compound & symmetry & method & volume [Å³/atom] \\
\hline
Sr$_{2}$Pt$_{6}$Sn & #225 & GGA-PBEsol & 20 \\
Ca$_{2}$Pd$_{3}$O$_{5}$ & #66 & r²SCAN & 12 \\